Simulation summary

According to r²SCAN, BaPd₆Ge₄ (space group P6̄m2, #187) has a reflectance (450 nm) of 47 %, a reflectance (550 nm) of 47 %, a reflectance (633 nm) of 48 % and a reflectance (650 nm) of 49 %.